Calculated properties

An O atom (bonded to 3 In; 3.24 Å from the defect) at an O vacancy holding two H (charge 0; as two H on metals; the missing O was bonded to 4 In; nearest metals In at 2.2 Å, In at 2.2 Å, In at 2.2 Å, In at 2.3 Å and In at 3.7 Å) in amorphous In-Ga-Zn oxide (In:Ga:Zn = 4:1:1) was studied in DFT (r2SCAN) (remark: such values missed their lab check; a learned potential made the glass; includes a lasting rearrangement of the glass), where its C_Q (e²qQ/h) of ¹⁷O equals 5.99 MHz and its electric-field-gradient (EFG) asymmetry η equals 0.27.
substitutional Ge on the W site in amorphous W2N (site average) was studied in PBEsol on r2SCAN geometries (remark: not checked against measurements; a learned potential made the glass; some hops end in hardly any well; only 1 site gave a value; sites were chosen for an easy hop of the host's atom), where its energy barrier for hopping into an adjacent W vacancy equals 2.58 eV and its Q − Q_self for the vacancy hop, with W as the self-diffusing atom (barrier difference less binding) equals -0.70 eV.